Q: What does HISS give for the complex formed by manganese at the gallium position and germanium at the gallium position in gallium mononitride (net spin moment: 4 μB for charge +1, 5 μB for charge 0) (remark: such values missed their lab check)?
A: The reorganisation energy λ for q = +1, starting at the q = 0 equilibrium geometry is 0.70 eV, the S_HR in charge state +1, from the geometry of charge state 0 is 11, the effective phonon frequency ħΩ for charge state +1 in the +1/0 configuration coordinate diagram is 57 meV, the reorganisation energy λ for q = 0, starting at the q = +1 equilibrium geometry is 0.81 eV, the S_HR in charge state 0, from the geometry of charge state +1 is 14 and the effective phonon frequency ħΩ for charge state 0 in the +1/0 configuration coordinate diagram is 56 meV.